DFT results

formula	space group	case	measured	method	remark	result
monoclinic ZrBr<sub>2</sub>Cl	C2/m	-	-	optB86b-vdW	-	average volume per atom 28.4 Å^3/atom
trigonal LiNi<sub>2</sub>AlO<sub>6</sub>	P-31m	no spin	-	r²SCAN	-	mass density 3.98 g cm⁻³; atomization energy per atom 4.83 eV/atom
NaAuO2	Pmma	-	-	r²SCAN	-	average volume per atom 13.9 Å^3/atom
PbF2	P4/nmm	-	PbF2 (phase not stated): density = 8.2 g/cm³ (given as relative density), cohesive energy = 3.51 eV per atom (heats of formation)	r²SCAN	-	mass density 8.71 g cm⁻³; atomization energy per atom 4.05 eV/atom
orthorhombic LiFe<sub>3</sub>O<sub>4</sub>	Pmmn	-	-	r2SCAN+U	-	magnetic moment per atom 0.00 μB/atom
tetragonal Cs<sub>4</sub>RhO<sub>4</sub>	I4/m	-	-	r²SCAN	the crystal is unstable	O<sub>2</sub> release energy 4.74 eV per molecule
orthorhombic YScSi<sub>3</sub>	Fmmm	-	-	r²SCAN	-	average volume per atom 19.3 Å^3/atom
orthorhombic RhV<sub>2</sub>O<sub>5</sub>F	Pmn2<sub>1</sub>	-	-	r²SCAN	-	mass density 5.45 g cm⁻³; atomization energy per atom 5.55 eV/atom; DOS at E<sub>F</sub> 0.077 per eV per atom
K4Li3As7Te7O42	P3	-	-	r2SCAN+rVV10	-	signed distance to the hull of all other phases (positive above) 30 meV atom⁻¹
tetragonal Rb<sub>2</sub>HgPdF<sub>6</sub>	P4/mbm	-	-	r²SCAN	-	mass density 5.80 g cm⁻³; signed distance to the hull of all other phases (positive above) 4 meV atom⁻¹; atomization energy per atom 3.29 eV/atom
orthorhombic K<sub>2</sub>Cu<sub>3</sub>CoS<sub>4</sub>	C222	-	-	r²SCAN	-	magnetic moment per atom 0.00 μB/atom
trigonal NaHSe	P3<sub>1</sub>12	-	-	r²SCAN	-	average volume per atom 21.9 Å^3/atom
Tl3TaTe4	I-43m	-	-	PBE0	-	formation energy -0.41 eV/atom
LaBiTe	P4/nmm	-	-	r2SCAN+rVV10	-	magnetic moment per atom 0.00 μB/atom
orthorhombic ordered Hg<sub>0.5</sub>Zn<sub>0.5</sub>Te	Pmc2<sub>1</sub>	-	-	GGA-PBE	-	formation energy -0.31 eV/atom
BaZnS2	P3121	-	-	HSEsol	-	theoretical band-gap energy 3.85 eV